Simulation summary

According to HSE06 on r²SCAN geometries, an O atom (bonded to 3 Ga; 3.92 Å from the defect) at an O vacancy (charge +2; the missing O was bonded to 3 Ga; nearest metals Ga at 1.6 Å, Ga at 2.0 Å, Ga at 2.1 Å, In at 2.9 Å and Ga at 3.6 Å) in a-InGaO (In:Ga = 1:5) (remark: such values missed their lab check; a learned potential made the glass) has a ¹⁷O NMR quadrupolar coupling parameter C_Q of 6.45 MHz.
At the PBEsol ΔSCF on r²SCAN+rVV10 geometries level, a C atom (in C12H10Co2O6; bonded to 3 H and C; one of 3 alike) of reacted dicobalt hexacarbonyl tert-butylacetylene (rearranged) on clean Al(111) (surface coverage 0.91 nm⁻²) (remark: its lab check passed, but had no case like this; other products may be lower; the hole is probably overscreened in this small cell; a charge-transfer final state, so the main line may lie higher) shows a C 1s core-level binding energy relative to EF (calibrated against one experimental peak) of 285.14 eV.
According to LAK on r²SCAN geometries, a Ga atom (bonded to 5 O at 1.88 to 2.02 Å) in amorphous Ga2O3 (defect-free, quenched sample 5) (remark: such values missed their lab check; a learned potential made the glass) has a ⁷¹Ga quadrupole coupling constant (C_Q) of 9.9 MHz.
At the r²SCAN on HSE06 geometries level, Mg-site Ge in magnesium oxide (charge +1, spin 1/2, about Oh symmetry, nucleus: Mg with 6 O at 2.07 to 2.13 Å, 3.01 Å from the atom with the most spin, mean of 12 alike) (remark: this charge is never the stable one; the isotropic part lacks core polarization) shows a ²⁵Mg isotropic hyperfine coupling constant of 0.41 MHz and an anisotropic ²⁵Mg hyperfine coupling constant b (A∥ = a + 2b) of -0.08 MHz.
At the RPBE level, S on a lattice site adjacent to C on a lattice site in germanium (experimental lattice constants, q = +1, C_3v point group) shows a C–Ge separation averaged over 3 neighbours of the defect's carbon atom (64-site supercell, single-k-point sampling) of 1.973 Å and a S–Ge separation averaged over 3 neighbours of the defect's sulfur atom (64-site supercell, single-k-point sampling) of 2.410 Å.
According to r²SCAN-D4//ωB97X-D3(BJ), the gas-phase dissociation Nb(O)H(OiPr)2 → NbO(OiPr)2 + H (remark: not checked against measurements) has a BDE at 0 K of 3.11 eV.
According to DFT (r2SCAN), an In atom (neighbours O at 2.06, 2.07, 2.24, 2.25 and 2.42 Å; H at 1.95 Å; nearest metal In at 3.12 Å; 1.95 Å from the defect) at an O vacancy holding two H (charge +2; as one H on metal and a hydroxyl; the missing O was bonded to 2 In and 2 Zn; nearest metals In at 2.1 Å, In at 2.2 Å, Zn at 2.6 Å, Zn at 3.1 Å and Zn at 3.2 Å) in amorphous In-Ga-Zn-O (In:Ga:Zn = 2:1:3) (remark: such values missed their lab check, which had only other elements; a learned potential made the glass) has a C_Q(¹¹⁵In) of 277 MHz and an EFG asymmetry parameter η of 0.26.
At the PBE0-D3(BJ)/SMD//B3LYP-D4 with no outer waters level, aqueous complex formation ([Hg(C2H8N2)(H2O)3]^2+ + C2H8N2 = [Hg(C2H8N2)2]^2+ + 3 H2O) (ligand, in any protonation state: ethylenediamine) (remark: the same calculation in ωB97M-V/SMD missed its lab check; the method's mean absolute error on like measurements is 10.0 log units) shows a log K for binding at 25 °C of 18.9.
At the HISS level, substitutional Cl on the O site in amorphous In-Ga-O (In:Ga = 3:1) (on the site of a host O formerly bound to In (2.15 Å), In (2.16 Å), In (2.17 Å) and In (2.21 Å)) (remark: a learned potential made the glass; not checked against measurements; one site in one model; includes a lasting rearrangement of the glass) shows a V_O filling energy per ½Cl2 (charge 0 vacant, +1 occupied, εF at the CBM, negative if energy is released) of -2.26 eV and a V_O filling energy per ½Cl2 (charge +2 vacant, +1 occupied, εF at the CBM, negative if energy is released) of -2.87 eV.
At the r²SCAN+rVV10 level, the band of the symmetric Si-Cl stretch of Cl bonded to Si (one mode per cell) at the reacting site after the step O-SiMe3* + Si2Cl6 → O-Si(SiCl3)Cl2* + SiMe3Cl (earlier: SiMe3(NMe2) binds at O-H and loses NMe2 as HNMe2; SiCl3 = trichlorosilyl) on alpha-cristobalite SiO2 (101) surface carrying 4.9 × 10¹⁴ single silanols/cm² (1.6 nm² surface cell) (remark: the product may have lower forms) shows a mean bond distance of the stretching bonds of 2.043 Å and a Cartesian force constant of the bonded pair projected onto the bond axis of 15.0 eV/Å².
At the r²SCAN+rVV10 level, a C atom (bonded to 2 H, O and C; C-O 1.46 Å, C-C 1.50 Å) of intact adsorbed Si(OEt)4 on F-terminated m-HfO2(-111) (18.3 F nm⁻²) (surface coverage 0.76 nm⁻²) (remark: the surface is metastable, as it has a lower form; a bond of the surface opens) shows a C-H bond distance of 1.09 Å and a height relative to the topmost heavy atom of the surface before adsorption of 2.0 Å.
According to hybrid DFT (HSE06), a Si atom (bonded to 4 O at 1.58 to 1.69 Å; 2.6 Å from the defect's centre; 0.9 Å into the amorphous SiO2 from the interface) at an O vacancy (charge +2; 0.4 Å into the orthorhombic Hf0.5Zr0.5O2 from the interface) in a stack of orthorhombic-phase (100) Hf0.5Zr0.5O2 on top of a-SiO2 (remark: one small model of the interface; the alloy is an ordered stand-in) has a ground-state intrinsic atomic orbital charge q_IAO of Si of 1.76 e.
According to hybrid DFT (HSE06), Ga_Si near the a-SiO2/a-InGaZnO4 interface (0.3 Å from interface 2 in a-SiO2, coordinated by 4 O) (remark: one site in one model; involves a charge at which the stack's own anions bond to each other; this method missed its lab check) has a Fermi level above the amorphous InGaZnO4 VBM at which charge states +1 and 0 have equal formation energy of 0.52 eV, an E_CBM(a-InGaZnO4) − ε(+1/0) of 2.11 eV, a Fermi level above the amorphous SiO2 VBM at which charge states +1 and 0 have equal formation energy of 1.66 eV and an E_CBM(a-SiO2) − ε(+1/0) of 5.82 eV.
At the level of a mean-field microkinetic model on r²SCAN+rVV10//rev-vdW-DF2 (worse than guessing on published processes), TiI4/Si2Cl6/H2 thermal ALD of TiSi2 on Si/Ti-terminated C54-TiSi2(131) (a < b < c axes) (doses: 10 Pa for 2 s then 100 Pa for 10 s then 100 Pa for 10 s, with 5 s purges) (remark: this model missed its lab check; no growth of TiSi2; that may be false, as this functional puts deposition too far uphill) shows a net Si atom uptake per ALD cycle at 100 °C of 0.00 atoms/nm², a net Ti atom uptake per ALD cycle at 100 °C of 0.00 atoms/nm², a net Si atom uptake per ALD cycle at 200 °C of 0.00 atoms/nm² and a net Ti atom uptake per ALD cycle at 200 °C of 0.00 atoms/nm².
At the ωB97M-V/C-PCM//B3LYP-D4 level, aqueous Si-O scission with OH⁻ as the etching species (Si(OSiH3)F2-OSiH3 cluster for SiO2) (no further explicit solvent waters, etchant at 1 M, associative pathway) (remark: this method missed its lab check; with so few waters the barrier may be far off) shows a Δ‡G at 25 °C (greatest increase from the reactants or any preceding local minimum) of 69.7 kJ/mol and a log₁₀(k_TST/s⁻¹) per bond (25 °C, [etchant] = 1 M) of 0.6.
At the PBE0-D3(BJ)//ωB97X-D3(BJ) level, the bimolecular gas-phase exchange GaF3 + In(CH3)3 → Ga(CH3)F2 + In(CH3)2F (remark: not checked against measurements) shows a ΔrH(298 K) of -63.3 kJ/mol.
According to DFT-PBEsol, a single Cr adatom at a close-packed step on the Au(100) surface (remark: the same calculation in r2SCAN+rVV10 missed its lab check on metal adatoms) has an atomic adsorption energy at the ascending step edge, relative to the free atom (negative if bound) of -3.515 eV.
At the binary-encounter-Bethe (BEB) theory on G0W0 levels//ωB97X-D3(BJ) level, gaseous CoCp(CO)(NMe3) (name: carbonyl(cyclopentadienyl)(trimethylamine)cobalt) (remark: not checked against measurements; a ground state's spin is unsure) shows an electron-impact ionization rate constant (Maxwellian EEDF, Te = 2 eV) of 1.6e-15 m³/s, an electron-impact ionization rate constant (Maxwellian EEDF, Te = 3 eV) of 8.9e-15 m³/s, an electron-impact ionization rate constant (Maxwellian EEDF, Te = 5 eV) of 4.6e-14 m³/s and an electron-impact ionization rate constant (Maxwellian EEDF, Te = 10 eV) of 2.2e-13 m³/s.
According to DFT (r2SCAN), a Ga atom (bonded to 4 O; 3.34 Å from the defect) at an O vacancy holding one H (charge -1; as H on metal; the missing O was bonded to 2 Ga and 1 Zn; nearest metals Zn at 1.7 Å, Ga at 1.7 Å, Ga at 2.1 Å, Zn at 3.4 Å and Ga at 3.5 Å) in a-GaZnO (Ga:Zn = 1:1) (remark: such values missed their lab check; a learned potential made the glass; metals trap two of the electrons) has a ⁷¹Ga quadrupole coupling constant (C_Q) of 11.9 MHz and an EFG asymmetry parameter η of 0.85.
According to optB88-vdW//rev-vdW-DF2, the reaction Ni(iPr-amd)2* → Ni(iPr-amd)* + iPr-amd* on Ni/Si-terminated NiSi(111) precovered with 1.3 N(CH3)2 per nm² (1.54 nm² cell, iPr-amd: N,N'-diisopropylacetamidinate) (remark: the same calculation in rev-vdW-DF2 missed its lab check on clean surfaces' barriers; the surface itself rearranges; the layer rearranges into a higher form than its reference, and a lower one may exist; DFT didn't follow the whole path) has a transition-state energy referenced to the vapour-phase reactant of -2.66 eV.
According to r²SCAN+rVV10, a bilayer of GaSe-type Ga2SSe (S-Ga-Ga-Se from the bottom) on HfS2 in AbC BaaB stacking (stacking notation starts at the bottom, capitals mark anions, common in-plane lattice imposed on the layers) (remark: not checked against measurements) has an energy relative to AbC AccA stacking of 9.70 meV per unit cell, a distance from the top atomic plane of the lower layer to the bottom atomic plane of the upper layer of 3.155 Å, a potential step ΔV (upper minus lower vacuum) of 188.2 mV, a rigid-layer shear (C) mode frequency of 12.7 cm^-1, an interlayer breathing mode frequency in the rigid-layer approximation of 28.1 cm^-1 and an interlayer charge transfer (electrons moved from the lower to the upper layer) of 0.72 ×10¹² cm⁻².
According to DFT-PBEsol, Si diffusion along the Σ17 (530)[001] symmetric tilt grain boundary in bcc Mo (remark: the same calculation in r2SCAN missed its lab check) has an energy barrier for migration along [001] of the pair formed by Si on a Mo site and a Mo vacancy of 1.65 eV, an energy barrier for migration along [3-50] of the pair formed by Si on a Mo site and a Mo vacancy of 2.07 eV, a Si interstitial(cy) migration barrier along [001] of 1.74 eV and a Si interstitial(cy) migration barrier along [3-50] of 2.33 eV.
According to PBEsol ΔSCF on r²SCAN+rVV10 geometries, a surface Zr atom (bonded to 6 O, and to F of the adsorbate; 0.9 Å below the adsorbate-free surface's top heavy atom; one of 2 alike) beside intact adsorbed octafluorocyclobutane on pristine monoclinic ZrO2(-111) (surface coverage 0.75 nm⁻²) (remark: its lab check passed, but had no case like this; less sure for a transition metal in a compound) has a Zr 3d5/2 binding energy shift relative to the substrate peak of -0.04 eV.
At the rev-vdW-DF2 level, a GaSe-supported HfSSe layer (S-Hf-Se bottom to top) in AbbA CaB registry (stacking notation starts at the bottom, capitals mark anions, common in-plane lattice imposed on the layers) (remark: not checked against measurements) shows an Ev vs. top-surface vacuum level of -5.982 eV and an E_CBM − E_vac (top side) of -5.196 eV.
At the DFT-PBEsol level, the band of the Al-O stretch of O bonded to Al, In and Zn (mixed with the Zn-O stretch of O bonded to Al, In and Zn; the higher in wavenumber of 2 such; one mode per cell) at the reacting site after the step O-H* + O-AlCl2* → (O)2AlCl* + HCl (earlier: AlCl3 monomer binds at O-H and loses Cl as HCl) on amorphous InGaZnO4 with 6.9 OH/nm² (1.2 nm² surface cell) (remark: not checked against measurements; one small patch, and a learned potential made the glass; other bonds also changed, which the equation doesn't show; the product may have lower forms) shows an out-of-plane IR intensity per cell of 45 km/mol.
According to DFT (r2SCAN), an O vacancy with one H 2.2 Å away (charge 0; as H on metal; the missing O was bonded to 3 Ga; the metals nearest to the vacant site are Ga at 1.6 Å, Ga at 1.7 Å, Ga at 2.4 Å, Ga at 3.7 Å and Ga at 3.7 Å) in amorphous In-Ga-Zn-O (In:Ga:Zn = 1:4:1) (remark: not checked against measurements; a learned potential made the glass; this form is never the stable one in HSE06) has a standard deviation of the full EPR spectrum due to In, Ga and H hyperfine splittings of 66.0 mT, a standard deviation of the full EPR spectrum due to In, Ga and H hyperfine splittings excluding the largest-contributing nucleus of 13.5 mT and an effective fraction of the ~170-atom cell over which the spin is delocalised (participation ratio) of 0.030.
At the DD-PBE0 on HSE06 geometries level, Cu on Si's site in 3C-SiC (space group F-43m) (3C polytype, charge +1, spin 1, about C3v symmetry, nucleus: Si with 4 C at 1.87 to 1.89 Å, 3.11 Å from the atom with the most spin, mean of 6 alike) shows a local spin population from Voronoi analysis of 0.012 electrons.
At the hybrid DFT (HSE06) level, the H-decorated V_Si near the SiO2/polar-face 4H-SiC interface (0.7 Å deep in 4H-SiC, interface 1, Si-face (0001) 4H-SiC/SiO2) (remark: one site in one model; this method missed its lab check) shows an isotropic C-13 hyperfine coupling of the atom with the largest spin density, charge state -2 of 125.5 MHz.
At the r²SCAN-D4/SMD//B3LYP-D4 level, the breaking of the Ge-Se bond in a cluster model of GeSe, GeH2(OH)-SeGeH3, on reaction with HCl in the aqueous phase (3 more waters included explicitly, 1 mol dm⁻³ etchant with its components already associated, proceeds associatively) (remark: this method missed its lab check) shows a Δ‡G at 25 °C (greatest increase from the reactants or any preceding local minimum) of 58.8 kJ/mol and a log10 k (Eyring, per bond, k in s⁻¹, 25 °C, 1 M preassociated etchant) of 2.5.
At the r²SCAN on HSE06 geometries level, Al-site Ta in aluminum nitride (charge 0, spin 1, about C3v symmetry, nucleus: Al with 4 N at 1.89 to 1.97 Å, 4.62 Å from the atom with the most spin) (remark: the isotropic part lacks core polarization) shows an isotropic ²⁷Al HFCC of -1.02 MHz and a b(²⁷Al) = (A∥ − A_iso)/2 of 0.01 MHz.
According to r²SCAN+rVV10, a surface Si atom (bonded to 3 Si, and to F of the adsorbate; 2.0 Å below the adsorbate-free surface's top heavy atom) beside reacted ClF3 (split into ClF (with no bond to the surface), CH3F (with CH3 from the slab, with no bond to the surface) and F (on Si)) on fully CH3-functionalized Si(111), one CH3 per top-layer atom (surface coverage 0.87 nm⁻²) (remark: other products may be lower) has an internuclear distance of the silicon-silicon bond of 2.35 Å and a surface–adsorbate Si–F bond length of 1.64 Å.
At the r²SCAN+rVV10 level, an O vacancy with added H near the interface of amorphous HfO2 on monolayer WS2 (a-HfO2 side of interface 1, d = 1.1 Å) (remark: one site in one model; shallow levels aren't counted; the passivant doesn't stay bonded at the defect; includes a wider rearrangement of the stack) shows a stable charge state with the Fermi level at the VBM of monolayer WS2 of 3 e and a q_stable (EF = E_CBM of monolayer WS2) of 1 e.